Simulation summary

Formula  Symmetry  System  Method  Remark  Result
gallium nitride (GaN)  -  tin–vacancy defect pair (Sn_Ga–Va_N), spin magnetic moments of 0 and 1 μB in charge states +2 and +1, respectively  HISS  such values missed their lab check  spectral width of the emission at T = 0 K (h⁺ capture, initial q = +1) 0.41 eV
beta-Si3N4  -  carbon–hydrogen defect pair (C_Si–H_i), spin state with total moment 1 μB for defect charge 0 and 0 μB for defect charge -1, metastable form of the defect at charge 0  DD-r²SCAN  it has rearranged away from the named sites; one charge is never the lowest (negative U); such values missed their lab check  PL FWHM (0 K, electron capture, initial charge 0) 0.71 eV; spectral width of the emission at T = 0 K (h⁺ capture, initial q = -1) 0.67 eV
4H-SiC  -  beryllium incorporated on the carbon sublattice, k configuration on the C sublattice, M(q = +4) = 0 μ_B, M(q = +3) = 1 μ_B  r2SCAN meta-GGA  it has rearranged away from the named sites; an unsure charge correction; such values missed their lab check  PL FWHM (0 K, electron capture, initial charge +4) 0.34 eV
Si  -  platinum–tin defect pair (Pt_Si–Sn_Si), spin magnetic moments of 0 and 1 μB in charge states +2 and +1, respectively  r2SCAN meta-GGA  one charge would lose its carrier to a band; such values missed their lab check  PL FWHM (0 K, electron capture, initial charge +2) 0.05 eV
monoclinic HfO2  P2_1/c, #14  silicon incorporated on the hafnium sublattice, spin state with total moment 0 μB for defect charge 0 and 1 μB for defect charge -1, metastable form of the defect at charge 0  HSE06 hybrid DFT  one vibration describes it poorly; the host also self-traps holes; such values missed their lab check  spectral width of the emission at T = 0 K (h⁺ capture, initial q = -1) 0.43 eV
alpha-Al2O3  R-3c, #167  bromine incorporated on the oxygen sublattice, spin magnetic moments of 0 and 1 μB in charge states +5 and +4, respectively  HISS  it has rearranged away from the named sites; one charge is never the lowest (negative U); an unsure charge correction; such values missed their lab check  PL FWHM (0 K, electron capture, initial charge +5) 0.72 eV
diamond-cubic Ge  Fd-3m  Bi on Ge's site next to a vacancy of Ge, net spin 1 μB at charge -2 and 0 μB at charge -3  HSE06 hybrid DFT  depends on the cell's size; such values missed their lab check  PL FWHM (0 K, electron capture, initial charge -2) 0.07 eV; spectral width of the emission at T = 0 K (h⁺ capture, initial q = -3) 0.04 eV